DFT results

At the r2SCAN+rVV10 level, the etch step (*O)3Si(CH3) + H2O(g) → (*O)2Si(CH3)(OH) + *OH (H2O breaking the Si-O back bond) on a-SiO₂ with Si-CH₃ species at an areal density of 4.1 nm⁻² (Si site with initial Si-O bond lengths of 1.62, 1.64 and 1.67 Å and Si-C of 1.85 Å, cleavage of the 1.62 Å bond, 1.45 nm² surface cell) (remark: may include the release of crowding strain; one patch of a glass that a learned potential made; one site of one small amorphous model) shows a length of the new Si-O bond in the product of 1.63 Å and a length of the new O-H bond in the product of 0.97 Å.
According to r2SCAN+rVV10, the etch step (*Si)2(*SiCl)SiCl + MeOH(g) → (*Si)2(*SiCl)Si(OCH3) + HCl(g) (MeOH replacing Cl) on (2×1)-reconstructed Si(100) surface with each dimer atom capped by a single Cl (simulation cell of 1.18 nm²) has a length of the new Si-O bond in the product of 1.63 Å.